Calculated properties

At the DFT (PBEsol) level, ZnBeTe₂ (No. 26) shows a formation energy from the elements of -0.36 eV atom⁻¹.
At the hybrid DFT (HSE06) level, BaKOH (No. 129) (remark: doubtful: it includes the strain energy of another functional's geometry) shows a formation energy from the elements of -1.15 eV atom⁻¹.